Computed values

We ran HSE06 on magnesium mercury telluride (Mg3HgTe4) (P-43m, #215) (remark: doubtful: it includes the strain energy of another functional's geometry) and found that its energy of mixing from HgTe and MgTe in the F-43m structure is 5.625 meV/atom.